Computed values

- Ag2InGa4 (space group C2/m, No. 12): GGA-PBEsol E_form 0.03 eV per atom
- MgPt4Zn3 (space group I4/mmm), -2.4% biaxial strain in the (100) plane: SOGGA atomic volume 13.8 Å^3/atom